* Si, sulfur at a substitutional site next to a nitrogen interstitial, spin-1/2 center with charge 0, near-Cs symmetry: HSE (remark: the cell is far too small for this state) N↑ − N↓ summed over all N atoms 0.00 electrons, N↑ − N↓ summed over all S atoms 0.04 electrons, N↑ − N↓ summed over all Si atoms 0.96 electrons